formula & space group & method & result \\
\hline
orthorhombic Sr2NiPt2 & Immm & r2SCAN & NN Ni–Pt separation 2.56 Å; NN Sr–Pt separation 3.14 Å \\
triclinic KH2C10O8S4 & P-1 & r2SCAN & NN H–O separation 1.12 Å; NN C–O separation 1.22 Å; smallest carbon–carbon separation d_min 1.36 Å; NN C–S separation 1.72 Å; NN K–O separation 2.70 Å \\
tetragonal Tl2MnCrF6 & I4/mmm & r2SCAN+U & NN Cr–F separation 1.99 Å; NN Mn–F separation 2.08 Å; NN Tl–F separation 2.92 Å \\
orthorhombic SrCaZnSbP & Cmc21 & r2SCAN+rVV10 & NN Zn–P separation 2.32 Å; NN Zn–Sb separation 2.60 Å; NN Ca–P separation 2.96 Å; NN Sr–P separation 3.10 Å \\
trigonal K3CmSb2O6 & P-3m1 & r2SCAN & NN Sb–O separation 1.93 Å; d_NN(Cm–O) 2.33 Å; NN K–O separation 2.86 Å \\
monoclinic NaLi4AuO4 & C2/m & r2SCAN & NN Li–O separation 1.90 Å; NN Au–O separation 2.04 Å; NN Na–O separation 2.22 Å \\
BaNi4Au8 & I4/mmm & r2SCAN & smallest nickel–nickel separation d_min 2.64 Å; NN Ni–Au separation 2.66 Å; NN Ba–Au separation 3.13 Å \\
tetragonal ScZrPdIn & P4mm & r2SCAN & NN Sc–Pd separation 2.77 Å; NN Zr–Pd separation 2.96 Å; NN Zr–In separation 3.11 Å \\